Computed values

PBEsol run on IrRh2Fe3Pt2 [Fmmm] finished: energy of formation = -0.10 eV per atom
PET-OMat-S (machine-learned potential) run on orthorhombic NbWMo₂Te₈ [Pmm2] (remark: doubtful: it includes the strain energy of another functional's geometry) finished: energy of formation = -0.27 eV per atom
r2SCAN run on orthorhombic Be₂Cd₃Se₄Te [Imm2] finished: energy of formation = -0.68 eV per atom
r2SCAN run on orthorhombic Cu₃Pb [Pmmn] finished: energy of formation = 0.17 eV per atom
MACE-MPA-0 (machine-learned potential) run on tetragonal SrCaNb₂O₆ [P4/mmm] finished: energy of formation = -2.86 eV per atom
PBEsol run on Sr2SnMg2Se5 [I4mm] finished: energy of formation = -1.32 eV per atom
r2SCAN run on PdAu6Al [I4/mmm] finished: energy of formation = -0.21 eV per atom
r2SCAN run on monoclinic Ag₂Au₆GeSb [C2] finished: energy of formation = 0.06 eV per atom
PET-MAD-S 1.6 (machine-learned potential) run on orthorhombic Rb₂Ag₂SnSe₄ [C222] finished: energy of formation = -0.72 eV per atom
SevenNet-l3i5 (machine-learned potential) run on Y3FeGa5 [P-62m] finished: energy of formation = -0.57 eV per atom
MACE-MPA-0+D3(BJ) (machine-learned potential) run on trigonal Hf₃TiS₂Se₆ [P3m1] finished: energy of formation = -1.37 eV per atom
MACE-MPA-0 (machine-learned potential) run on tetragonal MgZrPd₂ [I-4m2] finished: energy of formation = -0.66 eV per atom
PBEsol run on PtTe [P42/m] finished: energy of formation = -0.21 eV per atom
WC run on orthorhombic MgAg₂TeSe₄ [Imma], Imma order with 62% unlike pairs (remark: doubtful: it includes the strain energy of another functional's geometry) finished: energy of formation = -0.34 eV per atom
r2SCAN run on Ag2AuAl [P4/mmm] finished: energy of formation = -0.06 eV per atom
AM05 run on orthorhombic Al₅N₃PAs [C222] (remark: doubtful: it includes the strain energy of another functional's geometry) finished: energy of formation = -0.83 eV per atom